Computed values

[hybrid DFT (HSE06)] InGaZnO4 (P2/m, monoclinic), Zn–vacancy complex (ZnGa–VGa), ordered arrangement of the alloy atoms (remark: Zn_Ga–v_Ga(-4) may not be converged; shallow levels aren't counted): lowest stable charge state = -4 e
[r²SCAN+rVV10 with HSE06 band edges] Ge3As2Se6 (R-3m, rhombohedral), Se monovacancy (VSe), 6c site (0, 0, 0.19) (remark: further charges may be stable): transition level (2+/0) above Ev = 0.03 eV, transition level (2+/0) below Ec = 0.54 eV